Crystal & Case & Method & Remark & Result \\
\hline
rupture of the Si-O bond between SiF$_{3}$ and OAl(OH)$_{3}$ in the monoanionic Al silicate cluster by the HF$_{2}$⁻ anion in water & 3 additional explicit water molecules, 1 M etchant, associative mechanism & PBE0-D3(BJ)/SMD//B3LYP-D4 & this method missed its lab check; continuum solvation is poor at so high a charge; another path, with a much lower barrier, may be taken instead; the metal has fewer neighbors than in many solids, so may react far more easily than its film; the metal may hold too few waters; forms with a further bridge, which can be much lower, were left out & Δ‡G at 25 °C (greatest increase from the reactants or any preceding local minimum) 37.6 kJ/mol; base-10 logarithm of the per-bond Eyring rate in s⁻¹ at 25 °C and an etchant concentration of 1 mol L⁻¹ 6.2 \\
O dangling bond, one Si back-bond, near the interface of SiO$_{2}$ on Si$_{0.75}$Ge$_{0.25}$(110) held at the Si lattice parameter & 5.7 Å into the amorphous SiO2 from interface 1, total charge 0, reaction: O-H + H′2 → O-H′ + HH′ & RPBE + transition-state theory with a kT/h prefactor & one path at one site in one model; the same calculation in HSE06 missed its lab check & log10 of the zero-point-energy-corrected forward reaction frequency in Hz (s⁻¹) at 125 °C -20.2; log10 of the zero-point-energy-corrected forward reaction frequency in Hz (s⁻¹) at 400 °C -6.4; base-10 logarithm of the reverse rate constant (s⁻¹) including zero-point energy at 125 °C -20.2; base-10 logarithm of the reverse rate constant (s⁻¹) including zero-point energy at 400 °C -6.4 \\
gaseous SO2H2 & name: dihydridodioxosulfur & binary-encounter-Bethe (BEB) theory on Hartree-Fock orbitals with an ωB97M-V threshold & this method missed its lab check & total electron-impact ionization cross section at the peak 5.83 Å² \\
PtSSe on PtS$_{2}$ with the Se plane at the interface (Se-Pt-S upward), AbC CbA stacking & bottom-up stacking notation, uppercase anions, strained into a commensurate 1×1 cell & r2SCAN+rVV10 & not checked against measurements & relative energy ΔE (reference: AbC AcB stacking) 99.52 meV per unit cell; interlayer separation measured between the facing planes of atoms 3.806 angstrom; dipole potential step (upper vacuum relative to lower vacuum) -664.7 mV \\
a-InGaZnO$_{4}$ (low density, 5.53 g/cc) & Ga atom (with a share of the trapped electrons; neighbours O at 1.87, 1.90 and 1.93 Å; nearest metal In at 2.72 Å; 1.76 Å from the defect) at an O vacancy (charge 0; the missing O was bonded to 2 In and 2 Ga; nearest metals Ga at 1.8 Å, In at 1.9 Å, Ga at 2.4 Å, In at 2.6 Å and Ga at 3.4 Å) & r2SCAN ΔSCF & not checked against measurements; a learned potential made the glass & Ga 2p BE shift vs. mean Ga BE of the defect-free film -0.89 eV \\
a free-standing (101) film of 6 cation layers cut from tetragonal (P42/nmc) ZrO2 & indexed on a 3.6 × 3.6 × 5.2 Å cell, 1×2 cell, bare, doped with 2 La for Zr and 1 O vacancy per 91 Å² cell, dopants in the outermost cation layer & r2SCAN on r2SCAN+rVV10 geometries & not checked against measurements & La dissolution energy from hexagonal-phase La$_{2}$O$_{3}$, with monoclinic ZrO$_{2}$ as by-product -1.365 eV per La; dopant-induced shift in the vacuum-level step ΔE$_{vac}$ (dopant side minus far side) -0.67 eV \\
•N≡Ga3 dangling bond with an added H, near the interface of Si$_{3}$N$_{4}$ on GaN(1$\bar{1}$00) & distance from interface 1 into the GaN: 0.8 Å & HSE06 hybrid DFT & one site in one model; shallow levels aren't counted; a lower structure may be missing & stable charge from the valence band maximum to the conduction band minimum of GaN 0.00 e \\
gaseous MgFCl & name: chlorofluoromagnesium & binary-encounter-Bethe (BEB) theory on G0W0 levels//ωB97X-D3(BJ) & not checked against measurements & k$_{iz}$ (Maxwellian, T$_{e}$ = 2 eV) 1.1e-16 m³/s; k$_{iz}$ (Maxwellian, T$_{e}$ = 3 eV) 1.2e-15 m³/s; k$_{iz}$ (Maxwellian, T$_{e}$ = 5 eV) 8.7e-15 m³/s; k$_{iz}$ (Maxwellian, T$_{e}$ = 10 eV) 4.8e-14 m³/s \\